formula  case  theory  remark  ΔE = E_final − E_initial [eV]
ordinary Si-O bond near the interface of Si4O5N2 with Si(001)  1.4 Å into the amorphous Si4O5N2 from interface 1, total charge 0, reaction: among the atoms of Si-O + HF, a step that breaks F-H and forms Si-F and O-H  HISS  one path at one site in one model; not checked against measurements  0.49
a Ga dangling bond (backed by two As and one O) near the interface of Al2O3 on Ga-terminated GaAs(001)  0.8 Å into the GaAs from interface 1, the upper cation-terminated (001) face of GaAs against Al2O3, total charge 0, reaction: among the atoms of Ga-H + HF, a step that breaks Ga-H, Al-O, Al-O, O-Al and F-H and forms Ga-O, O-Al, O-Al, Al-F, Al-F, Al-O, Al-O and H-H  DFT-r2SCAN  one path at one site in one model; the start is hardly a minimum; the products have a lower arrangement; not checked against measurements  -1.37
an O vacancy near the interface of amorphous ZrO2 on amorphous Al2O3  5.4 Å into the amorphous ZrO2 from interface 1, total charge 0, reaction: the O vacancy + H2 → 2 H on its cations  HISS  one path at one site in one model; the start was held apart, and is no minimum; the H2 is bound to the site; not checked against measurements  -1.76
Ge DB backed by three Ge atoms near the Ge(001)/Al2O3 interface  0.7 Å into the Ge from interface 1, the upper (001) face of Ge against Al2O3, total charge 0, reaction: Ge-H + H′2 → Ge-H′ + HH′  HISS  one path at one site in one model; an end point may not be fully relaxed; the path dips below its start; not checked against measurements  0.00
ordinary Ge-O bond near the interface of GeO2 with Ge(001)  1.4 Å into the amorphous GeO2 from interface 1, total charge 0, reaction: among the atoms of Ge-O + H2O, a step that breaks Ge-O and O-H and forms Ge-O and O-H  HISS  one path at one site in one model; not checked against measurements  0.27
normal Si–O bond close to the interface of HfO2/SiO2 on Si(110)  1.0 Å into the amorphous SiO2 from interface 1, the upper (110) face of Si against SiO2, total charge 0, reaction: among the atoms of Si-O + H2O, a step that breaks O-H and forms O-H, O-Hf and Si-O  DFT-r2SCAN  one path at one site in one model; may include a change elsewhere in the stack; not checked against measurements  0.34
Ge DB backed by three Ge atoms near the Ge(001)/HfO2 interface  0.6 Å into the Ge from interface 1, the upper (001) face of Ge against HfO2, total charge 0, reaction: Ge-H → bare Ge + H in a nearby bond  DFT-HSE06  one path at one site in one model; the bonds that change differ from those named; not checked against measurements  1.21
N(Ga)2(Al) dangling-bond defect near the interfaces of Si3N4 with the polar faces of Al0.25Ga0.75N  0.8 Å into the Al0.25Ga0.75N from interface 2, the N face, (000-1), of Al0.25Ga0.75N against Si3N4, total charge 0, reaction: N-H + H′2 → N-H′ + HH′  r2SCAN+rVV10  one path at one site in one model; not checked against measurements  0.00
normal Al-O bond in the near-interface region of Al2O3 on cation-terminated In0.5Ga0.5As(001)  1.3 Å into the amorphous Al2O3 from interface 1, the upper cation-terminated (001) face of In0.5Ga0.5As against Al2O3, total charge 0, reaction: among the atoms of Al-O + HCl, a step that breaks In-Cl, O-Al, Al-O and O-H and forms As-In, O-H, Al-O and Al-Cl  DFT-r2SCAN  one path at one site in one model; an end point may not be fully relaxed; the path dips below its end; not checked against measurements  1.61
oxygen vacancy (V_O) in the vicinity of the Al2SiO5/GaN(0001) interface  2.4 Å into the amorphous Al2SiO5 from interface 1, the Ga face, (0001), of GaN against Al2SiO5, total charge +1, reaction: among the atoms of Si-H-Si, a step that breaks O-Al, O-Si, O-Al and Si-H and forms O-H, Al-O and Si-Si  DFT-HSE06  one path at one site in one model; the products have a lower arrangement; not checked against measurements  0.94
near-interface dangling-bond defect on a Si atom bonded to three C atoms, in SiO2 on the polar (0001)/(000-1) surfaces of 4H-SiC  0.8 Å into the 4H-SiC from interface 1, the Si face, (0001), of 4H-SiC against SiO2, total charge 0, reaction: Si• + H2S → Si-SH + H  RPBE  one path at one site in one model; the end is hardly a minimum; not checked against measurements  1.67
dangling bond of Si3≡C• type near the Al2O3/4H-SiC(0001) interface  0.9 Å into the 4H-SiC from interface 2, the C face, (000-1), of 4H-SiC against Al2O3, total charge 0, reaction: C-H + H′2 → C-H′ + HH′  DFT-HSE06  one path at one site in one model; this method missed its lab check  -0.01
intact Al–O bond near the interface of amorphous Al2O3 on a SnO(001) substrate  0.4 Å into the amorphous Al2O3 from interface 1, total charge 0, reaction: Al-O + HF → Al-F + H-O  r2SCAN+rVV10  one path at one site in one model; the bonds that change differ from those named; an end point may not be fully relaxed; may include a change elsewhere in the stack; the path dips below its start; not checked against measurements  -0.91
a regular O atom near the interface of HfO2 on Si(001)  0.3 Å into the amorphous HfO2 from interface 1, the upper (001) face of Si against HfO2, total charge +1, reaction: H in a bond of the channel → H on the interface's O  HISS  one path at one site in one model; not checked against measurements  0.67
intact Si–O bond near the amorphous HfO2/amorphous SiO2 interface  1.3 Å into the amorphous SiO2 from interface 1, total charge 0, reaction: among the atoms of Si-O + NH3, a step that breaks Hf-O, Hf-O, Si-O, Si-N and N-H and forms Si-N and O-H  HISS  one path at one site in one model; may include a change elsewhere in the stack; not checked against measurements  0.36
•Ga≡N3 defect near the interface of SiO2 on polar-face Al0.25Ga0.75N  0.6 Å into the Al0.25Ga0.75N from interface 1, the metal face, (0001), of Al0.25Ga0.75N against SiO2, total charge 0, reaction: among the atoms of Ga-H + H2O, a step that breaks Ga-H and O-H and forms Ga-O and H-H  DFT-r2SCAN  one path at one site in one model; not checked against measurements  0.98